DFT results

With PBEsol, we obtain for ruthenium at a coherent Σ3 (111)[1-10] twin boundary in face-centered cubic iridium (with 1.3 solute atoms per square nanometre) (remark: the same calculation in r2SCAN missed its lab check; the solute's site lies off the boundary plane) a strongest-binding-site segregation energy, relative to the most stable site in bulk Ir (negative if bound) of -0.04 eV.